{"formula": "amorphous Si30.2La7.5O43.6N18.7", "xc": "a learned potential", "mass per unit volume [g cm⁻³]": 3.459, "total atomic number density [atoms/nm³]": 72.98, "⟨CN_cation⟩": 4.586}